Calculated properties

With r²SCAN, we obtain for the ordered Ba₀.₇₅Sr₀.₂₅F₂(110) surface [#139] (top layer Ba₂F₄, then BaSrF₄, from the bulk band edges) an ionization potential (IP) of 6.97 eV. Calculations on the La₃NbO₇(001) surface [#20] (top layer La₂O₃, then O, from the bulk band edges) with HSE06 yield an ionization potential (IP) of 4.78 eV. Calculations on the (001) surface of MgHgSi2As4 [I-4] (ending in half a plane of HgSi over 2 As, from the bulk band edges) with HSE06 yield an ionization potential (IP) of 5.40 eV. Calculations on the Sr₆Y₂Al₄O₁₅(001) surface [#5] (top layer Sr, then O, from the bulk band edges) with r²SCAN yield an ionization potential (IP) of 4.81 eV. With HSE06, we obtain for the (0001) surface of HgAs2 [P-3m1] (ending in As over As, from the bulk band edges) an ionization potential (IP) of 4.75 eV. With r²SCAN, we obtain for the ZrCuSiAs-type LaMnAsO(101) surface (top layer La, then MnO, from the bulk band edges) an ionization potential (IP) of 2.70 eV. Calculations on the Ag₂SnTe₃(110) surface [#36] (top layer AgSnTe₂, then Ag₂Te₂, from the bulk band edges) with r2SCAN+rVV10 yield an ionization potential (IP) of 5.02 eV. With r2SCAN+U, we obtain for the alpha-chromium(III) oxide(0001) surface (top layer Cr, then 3 O, from the bulk band edges) an ionization potential (IP) of 5.09 eV.